Computed values

P63mc 4H-SiC with 2.78% V occupancy of the C sublattice (1.3×10²¹ cm⁻³), periodic array of neutral dopants, site beside 4 Si (hexagonal), at the undoped r2SCAN lattice, site symmetry m, no spin-orbit coupling by TASK on r2SCAN geometries (remark: not checked against measurements; another form is close in energy, and other methods may prefer it) → theoretical mean energy of the third-lowest minority-spin impurity band in the gap (above the valence band edge) 1.99 eV, theoretical bottom of the third-lowest minority-spin impurity band in the gap (above the valence band edge) 1.91 eV, theoretical top of the third-lowest minority-spin impurity band in the gap (above the valence band edge) 2.04 eV, filling of the third-lowest minority-spin impurity band in the gap 100 %, share on V of the third-lowest minority-spin impurity band in the gap 59 %, share on V's neighbors of the third-lowest minority-spin impurity band in the gap 14 %